Calculated properties

When Ag2Al2Te3Se (C2) (face: (1 1 -1)) is calculated with a search for surface states (r2SCAN+rVV10) (remark: may differ on a face or cut of like energy), the calculated part of the gap that surface states fill is 0.00 eV, the calculated reach of filled surface states into the gap is 0.00 eV and the calculated reach of empty surface states into the gap is 0.00 eV.
We ran r2SCAN+rVV10 on MnGe2Se4 (C2/m) and found that its barrier to sliding is 7.65 meV/Å².
When Sc2GeSe4 (Fd-3m) is calculated with r2SCANh, the net magnetic moment is 0.00 μB per atom.
We ran r²SCAN on Ga3AlN4 (Pm) and found that its elongation of the equilibrium shape is 1.37, its flatness of the equilibrium shape is 1.04 and its share of the equilibrium shape on its main form of face is 26 %.
We ran r²SCAN on La2ReO5 (I4/m) and found that its formation energy is -3.07 eV per atom.
When the (100) surface of K2TaNiSe4 (C2/c) is calculated with r2SCAN+rVV10, the surface energy is 0.22 J/m².
When Ag3MnF7 (P4/mnc) is calculated with r2SCAN+rVV10, the formation energy is -1.90 eV per atom.
When SrBiO2Cl (Cmcm) is calculated with DD-r2SCANH with spin-orbit coupling, the excess of the least direct gap over the band gap by DD-r2SCANH is 0.07 eV.
When Sc2BiO (P4/nmm) is calculated with r2SCAN+rVV10, the shear modulus is 40 GPa and the Young's modulus is 106 GPa.
When Sr2Cu2In (Immm) is calculated with r2SCAN+rVV10, the bulk modulus is 44 GPa.
We ran HSE06 on CaSnN2 (Pna21) and found that its volume is 16.4 Å³ per atom.
When monoclinic HfO2 (P21/c) is calculated with HSE06, the formation energy is -3.64 eV per atom. Measurements on it find a formation enthalpy of -1144.7 kJ/mol, or -3.9547 eV/atom (monoclinic, 298 K).